1. TaCoSi (space group Pnma), (112) surface, no spin: r2SCAN meta-GGA surface energy σ 2.77 J m⁻²
2. ScNi4Si (space group Cmmm), (111) surface, no spin: r2SCAN meta-GGA surface energy σ 2.28 J m⁻²
3. MnRh4Sn6 (130) (space group #121): r2SCAN meta-GGA surface energy σ 1.18 J m⁻²
4. ZrMoN2 (111) (space group #62): r2SCAN meta-GGA surface energy σ 2.09 J m⁻²
5. AgCdAlTe3 (space group Cc), (010) surface: r2SCAN+rVV10 surface energy σ 0.40 J m⁻²
6. Ti2Ni (331) (space group #227): r2SCAN meta-GGA surface energy σ 2.24 J m⁻²
7. Ba2SnS4 (110) (space group #14): r2SCAN meta-GGA surface energy σ 0.29 J m⁻²
8. CaFeO3 (100) (space group #62): r2SCAN meta-GGA surface energy σ 1.00 J m⁻²
9. LiAsO3 (21-31) (space group #161): r2SCAN meta-GGA (remark: may be polar) surface energy σ 0.92 J m⁻²
10. Zr9S2 (101) (space group #141): r2SCAN meta-GGA surface energy σ 1.67 J m⁻²
11. Hf4NiGa (110) (space group #124): r2SCAN meta-GGA surface energy σ 2.12 J m⁻²
12. HfNb2Mo (001) (space group #71): r2SCAN meta-GGA surface energy σ 2.37 J m⁻²
13. chalcopyrite Ga2SbAs (102): r2SCAN meta-GGA surface energy σ 0.62 J m⁻²
14. SiClF3 (131) (space group #36): r2SCAN+rVV10 surface energy σ 0.11 J m⁻²
15. MnGa3 (111) (space group #136): r2SCAN meta-GGA surface energy σ 1.06 J m⁻²
16. BeGeN2 (210) (space group #33): r2SCAN+rVV10 surface energy σ 2.54 J m⁻²
17. cubic antiperovskite Sr3AsN (100): r2SCAN meta-GGA (remark: may be polar) surface energy σ 0.81 J m⁻²
18. LiScSe2 (10-17) (space group #166): r2SCAN+rVV10 surface energy σ 0.57 J m⁻²
19. K2LiGaF6 (110) (space group #225): r2SCAN meta-GGA surface energy σ 0.52 J m⁻²
20. Mo3Mn3B8 (110) (space group #25): r2SCAN meta-GGA surface energy σ 2.12 J m⁻²
21. CoAlF5 (100) (space group #71): r2SCAN meta-GGA surface energy σ 0.66 J m⁻²
22. Ga2Ti5N3 (10-11) (space group #166): r2SCAN meta-GGA surface energy σ 1.96 J m⁻²
23. CuTaF6 (space group P42/mcm), (001) surface: r2SCAN+rVV10 (remark: perhaps lowered by a distortion) surface energy σ 0.25 J m⁻²
24. SrReO4 (010) (space group #60): r2SCAN meta-GGA surface energy σ 0.53 J m⁻²